Q: What does r2SCAN+rVV10 give for trigonal CsY5Ni4Bi4Te2 (P-3m1)?
A: The B_0 is 60 GPa.

Task: estimate the r2SCAN+U result for triclinic La16Ni7VO24F16 (P1).
Answer: B_0 101 GPa

Task: estimate the r2SCAN+U result for cubic Cu3Ti2Nb2O12 (Pn-3).
Answer: B_0 229 GPa

Task: estimate the DFT (r2SCAN) result for orthorhombic MgNb2O4 (Pbcn).
Answer: B_0 171 GPa